Computed values

AsSe$_2$ in No. 12 / G0W0 from r²SCAN (with r²SCAN's spin-orbit coupling added) / smallest direct bandgap in single-shot GW (G₀W₀) with spin–orbit effects 1.13 eV / calculated direct QP gap minus fundamental QP gap (G_0W_0, SOC included) 0.07 eV
K$_2$Nb$_2$MoO$_6$ in No. 38 / G0W0 from r²SCAN (with r²SCAN's spin-orbit coupling added) / smallest direct bandgap in single-shot GW (G₀W₀) with spin–orbit effects 1.94 eV / calculated direct QP gap minus fundamental QP gap (G_0W_0, SOC included) 0.02 eV
NaLi$_2$TaO$_4$ in No. 15 / G0W0 from r²SCAN (with r²SCAN's spin-orbit coupling added) / smallest direct bandgap in single-shot GW (G₀W₀) with spin–orbit effects 7.32 eV / calculated direct QP gap minus fundamental QP gap (G_0W_0, SOC included) 0.01 eV
Ag2PdCl4 in Cmce / G0W0 from r²SCAN (with r²SCAN's spin-orbit coupling added) / smallest direct bandgap in single-shot GW (G₀W₀) with spin–orbit effects 2.73 eV / calculated direct QP gap minus fundamental QP gap (G_0W_0, SOC included) 0.20 eV
SrSiBH in No. 156 / G0W0 from r²SCAN (with r²SCAN's spin-orbit coupling added) / smallest direct bandgap in single-shot GW (G₀W₀) with spin–orbit effects 1.69 eV / calculated direct QP gap minus fundamental QP gap (G_0W_0, SOC included) 0.77 eV
Ga$_2$Ge$_2$AsTe in No. 160 / G0W0 from r²SCAN (with r²SCAN's spin-orbit coupling added) / smallest direct bandgap in single-shot GW (G₀W₀) with spin–orbit effects 1.08 eV / calculated direct QP gap minus fundamental QP gap (G_0W_0, SOC included) 0.33 eV
Na$_2$Ba$_3$HgPo$_2$Te$_2$ in No. 166 / G0W0 from r²SCAN (with r²SCAN's spin-orbit coupling added) / smallest direct bandgap in single-shot GW (G₀W₀) with spin–orbit effects 2.43 eV / calculated direct QP gap minus fundamental QP gap (G_0W_0, SOC included) 0.31 eV
MgZnAs4 in F222 / G0W0 from r²SCAN (with r²SCAN's spin-orbit coupling added) / smallest direct bandgap in single-shot GW (G₀W₀) with spin–orbit effects 1.90 eV / calculated direct QP gap minus fundamental QP gap (G_0W_0, SOC included) 0.00 eV
CaY$_2$Th$_4$Se$_{12}$ in No. 162 / G0W0 from r²SCAN (with r²SCAN's spin-orbit coupling added) / smallest direct bandgap in single-shot GW (G₀W₀) with spin–orbit effects 3.59 eV / calculated direct QP gap minus fundamental QP gap (G_0W_0, SOC included) 0.18 eV
Ag2Al2TeS3 in C2 / G0W0 from r²SCAN (with r²SCAN's spin-orbit coupling added) / smallest direct bandgap in single-shot GW (G₀W₀) with spin–orbit effects 2.92 eV / calculated direct QP gap minus fundamental QP gap (G_0W_0, SOC included) 0.05 eV
AuInO$_2$F$_2$ in No. 10 / G0W0 from r²SCAN (with r²SCAN's spin-orbit coupling added) / smallest direct bandgap in single-shot GW (G₀W₀) with spin–orbit effects 3.61 eV / calculated direct QP gap minus fundamental QP gap (G_0W_0, SOC included) 0.26 eV
perovskite CsCaH$_3$ in No. 221 / G0W0 from r²SCAN (with r²SCAN's spin-orbit coupling added) / smallest direct bandgap in single-shot GW (G₀W₀) with spin–orbit effects 5.83 eV / calculated direct QP gap minus fundamental QP gap (G_0W_0, SOC included) 0.00 eV
As$_2$Te$_2$Se in No. 166 / G0W0 from r²SCAN (with r²SCAN's spin-orbit coupling added) / smallest direct bandgap in single-shot GW (G₀W₀) with spin–orbit effects 0.61 eV / calculated direct QP gap minus fundamental QP gap (G_0W_0, SOC included) 0.08 eV
MgGa$_2$SiN$_4$ in No. 121 / G0W0 from r²SCAN (with r²SCAN's spin-orbit coupling added) / smallest direct bandgap in single-shot GW (G₀W₀) with spin–orbit effects 4.82 eV / calculated direct QP gap minus fundamental QP gap (G_0W_0, SOC included) 0.19 eV
Ga3Al2O6(AsO4) in R-3 / G0W0 from r²SCAN (with r²SCAN's spin-orbit coupling added) / smallest direct bandgap in single-shot GW (G₀W₀) with spin–orbit effects 5.53 eV / calculated direct QP gap minus fundamental QP gap (G_0W_0, SOC included) 0.34 eV
Sc4TeS5 in C2/m / G0W0 from r²SCAN (with r²SCAN's spin-orbit coupling added) / smallest direct bandgap in single-shot GW (G₀W₀) with spin–orbit effects 2.09 eV / calculated direct QP gap minus fundamental QP gap (G_0W_0, SOC included) 0.54 eV